Within rev-vdW-DF2, the band of the Mo-O stretch of O bonded to Mo (one mode per cell) at the reacting site after the step O-MoOCl3* + H2O → O-MoOCl2(OH)* + HCl (earlier: MoOCl4 binds at O-H and loses Cl as HCl) on OH-terminated α-cristobalite SiO2(101) with 4.9 single Si-OH groups per nm² (1.6 nm² cell) (remark: not checked against measurements; the product may have lower forms) is found to have an IR band intensity per simulation cell (electric field along the surface normal) of 66 km/mol.